Computed values

When Ba2Sn2Ge (C2/m) is calculated with DFT (r2SCAN), the density of states at the Fermi level with spin-orbit coupling is 0.43 per eV per atom. When W₂Zn₉Ga₃ (P3̄m1, #164) is calculated with DFT (r2SCAN), the Im ε_inter at ħω = 0.5 eV is 33, the Im ε_inter at ħω = 0.75 eV is 13, the Im ε_inter at ħω = 1 eV is 7.9, the Im ε_inter at ħω = 1.25 eV is 6.5, the Im ε_inter at ħω = 1.5 eV is 11 and the Im ε_inter at ħω = 2 eV is 11. When CsMgRuCl₆ (P312, #149) is calculated with r2SCAN+rVV10, the in-plane (ab) hole effective mass is 21 mₑ. We ran DFT (r2SCAN) on Y₃SnN₂ (P6₃/mmc, #194) and found that its unscreened intraband plasma energy is 3.56 eV, its unscreened plasma energy (minimum over polarisation directions) is 1.48 eV, its energy of the lowest plasmon mode is 7.77 eV, its quasi-static Q_LSPR (−ε_1/ε_2) at 633 nm is 0.26, its solar-weighted absorptance of an optically thick sample is 48 % and its fraction of daylight transmitted by a 10-nm-thick film is 43 %. When RbAuPo (Pmma) is calculated with r2SCAN+rVV10, the E(VB) − E(VB−1) is 0.43 eV. We ran DFT (r2SCAN) on V₃Mo₂Cr₂ (C2/m, #12) and found that its absolute value of eQV_zz/h at the chromium nucleus is 1.75 MHz and its Cr NQR frequency ν_NQR (highest line) is 0.908 MHz. When NbO₂ (I4₁/a, #88) is calculated with DFT (r2SCAN), the electron density-of-states effective mass is 1.1 mₑ, the effective DOS N_c (T = 300 K) is 2.8e+19 cm⁻³, the splitting between the lowest and second-lowest conduction bands is 0.04 eV, the hole mass is 4.0 mₑ, the hole density-of-states effective mass is 9.1 mₑ and the effective density of states for holes at room temperature is 6.9e+20 cm⁻³. When CaMo₂O₂(PO₄)₂ (C2/c, #15) is calculated with r2SCAN+U, the net magnetic moment μ is 0.00 μ_B/atom. We ran DFT (r2SCAN) on CaAgZn₂Al₂ (P3̄m1, #164) and found that its bulk resistivity times mean free path along the axis where the product is largest is 19.7 ×10⁻¹⁶ Ω m². When Sc₆MgIr₅ (Immm, #71) is calculated with DFT (r2SCAN), the d_NN(Sc–Ir) is 2.77 angstrom and the d_NN(Sc–Mg) is 2.85 angstrom. We ran DFT (r2SCAN) on Ca2Ni4Ge3Si (P-4m2) and found that its Im ε_inter at ħω = 3 eV is 6.8 and its Im ε_inter at ħω = 5 eV is 8.6. We ran r2SCAN+rVV10 shifted to the HSE06 gap on Tl₆MgBr₈ (Fm3̄m, #225) and found that its long-wavelength refractive index is 2.06, its electronic part of the relative permittivity (ε_el) is 4.24, its index of refraction n for 589 nm light is 2.16, its Abbe value is 14, its direct absorption edge (α = 1 μm⁻¹) is 3.12 eV and its calculated optical absorption onset relative to E_g is 0.11 eV.